First-principles data

| Compound | Case | Theory | Remark | Average ICOHP of intact back bonds to Si and Ti before modification, for surface Ti that bonds to 1 added O [eV] | Mean ICOHP of the unbroken Ti–Si and Ti–Ti backbonds after surface modification (surface Ti bound to 1 of the added O atoms) [eV] |
|---|---|---|---|---|---|
| O-covered (0.6 per nm²) rearranged C54-TiSi2(001), starting from the bare surface | 1.57 nm^2 surface supercell | r2SCAN+rVV10 | a rebuilt layer, which a real surface needn't reach; from a provisional projection | -1.91 | -1.75 |